Simulation summary

- barium aluminum niobate (Ba2AlNbO6) (space group Fm-3m, #225): HSEsol calculated minimum direct band gap 4.509 eV
- SnSi2O6 (space group C222): GGA-PBE calculated minimum direct band gap 3.190 eV
- HgSiN2 (space group Pna21, #33), P = 2.5 GPa: PBE+rVV10L calculated minimum direct band gap 1.059 eV
- ordered Ga0.5Al0.5Sb0.25As0.75 (space group Fmm2, #42), +1.8% shear, axes [001] and [010]: HSE06@PBE calculated minimum direct band gap 1.335 eV